Simulation summary

According to PBE+D3(BJ), MoPF [P-6m2] has a volume of 15 Å³ per atom.

At the LAK level, a sheet of Tl4O3 (+2% biaxial strain in its plane) shows an electron affinity of 3.3 eV.

At the LDA level, MgCd₂HgTe₄ [Pm, no. 6] (+2.25% shear strain between [010] and [100]) shows an energy relative to the unstrained cell of 0.838 meV/atom and a shear stress of 0.362 GPa.

At the GGA-PBE level, NiSe (nickel selenide) [Fm3̄m, no. 225] shows a bulk modulus of 110 GPa.

According to r²SCAN, GaVTe₄ [P2/m, no. 10] (-1.5% uniaxial strain along [001]) has a net moment of 0.0 μB per atom.

At the GGA-PBE level, Sr₂GaNbO₆ [P4/mmm, no. 123] (+1.2% shear strain between [100] and [001]) shows an energy relative to the unstrained cell of 0.514 meV/atom and a shear stress of 1.054 GPa.

At the GGA-PBEsol level, Ti₂NbVO₈ [Cm, no. 8] (+2% biaxial strain in the (001) plane, other dimensions held) shows a net moment of 0.2 μB per atom.

According to MEAM (force field), hcp nickel [P6₃/mmc, no. 194] has an elastic Debye temperature of 487.9 K. Experiment gives Ni (Fm-3m) a Debye temperature of 441 K.

At the GGA-PBE level, K6IrCrF12 [R-3m] (at 8 GPa) shows a volume of 16 Å³ per atom.

At the GGA-PBEsol level, NiAuSn₂ [P3̄m1, no. 164] shows a computed band gap of 0.0 eV.

At the GGA-PBEsol level, Zr₅TiN₆ [Pmmm, no. 47] shows a density of states within about 0.4 eV of the Fermi level of 0.346 states/eV per atom.

According to PBE+U, Mn₃SnN [P4̄m2, no. 115] has a density of states within about 0.4 eV of the Fermi level of 0.424 states/eV per atom and a largest spin moment on one atom of 3.859 μB. As measured, Mn3SnN (T1 tetragonal (c/a > 1)) has an ordered moment of 3.5 μB (for Mn, Mn(III) site, approximate, preliminary data, neutron diffraction).